Simulation summary

GaAl2P3 (Imm2) by DFT (r2SCAN) (remark: doubtful: it includes the strain energy of another functional's geometry) => ΔEf -0.7 eV atom⁻¹
rock-salt indium monotelluride by PET-OMAD-S (machine-learned potential) => ΔEf -0.3 eV atom⁻¹; vs experiment: InTe (I4/mcm): formation enthalpy = -17.2 kcal/mol (298 K)
Hf3NbN4 (C2/m) by PET-OMAD-S (machine-learned potential) => ΔEf -1.8 eV atom⁻¹
alpha-Sr2VO4 (I4/mmm) by DFT (PBE) (remark: doubtful: it includes the strain energy of another functional's geometry) => ΔEf -2.8 eV atom⁻¹
Lu2SO2 (Ima2) by PBEsol+D3 => ΔEf -3.2 eV atom⁻¹
InAlPSb (Pm) by PET-MAD-S 1.6 (machine-learned potential) => ΔEf -0.3 eV atom⁻¹
BaSrZrRuO6 (Cm) by DFT-LDA (remark: doubtful: it includes the strain energy of another functional's geometry) => ΔEf -2.8 eV atom⁻¹
In8Sb3PAs4 (R3m) by DFT (PBEsol) => ΔEf -0.1 eV atom⁻¹